Calculated properties

formula & space group & theory & remark & ΔH_f [eV atom⁻¹] & experiment \\
\hline
BaMg2Au2 & I4/mmm & AM05 & - & -0.6 & - \\
Ta2MnVPt4 & Cmmm & r2SCAN meta-GGA & - & -0.7 & - \\
ordered Hf0.5Zr0.5S2 & P-3m1 & RPA@r2SCAN & - & -1.8 & - \\
LaAu2ZnAl2 & P-3m1 & SevenNet-0 (machine-learned potential) & - & -0.6 & - \\
LuScO2BrCl & Pmm2 & rVV10 & - & -3.1 & - \\
WAu5 & Cmmm & DFT-LDA & - & 0.4 & - \\
ordered Mg0.5Hg0.5Te & P3m1 & WC & - & -0.5 & - \\
Rb2NaMgF6 & Fm-3m & PET-MAD-S 1.6 (machine-learned potential) & - & -3.0 & - \\
Cs2AgCl7 & I4/mmm & AM05 & doubtful: it includes the strain energy of another functional's geometry & -0.9 & - \\
SnO2 & Cc & PBEsol+D3(BJ) & doubtful: it includes the strain energy of another functional's geometry & -1.3 & SnO2 (cassiterite, P42/mnm): formation enthalpy = -581 kJ/mol (298 K) \\
In2GaAlN4 & R3m & PET-OMAD-S+D3(BJ) (machine-learned potential) & - & -0.5 & - \\
Sc3Pd2Ga & P4/mmm & vdW-DF3-opt1 & - & -0.8 & - \\
Zr2AlC MAX phase & - & r2SCAN meta-GGA & - & -0.8 & - \\
VSnPtSe6 & Cm & HSE06+D3(BJ) & - & -0.6 & - \\
AgHS & Aem2 & r2SCAN meta-GGA & doubtful: it includes the strain energy of another functional's geometry & -0.2 & - \\
Ti2HfSb & P4/mmm & optB88-vdW & - & -0.3 & - \\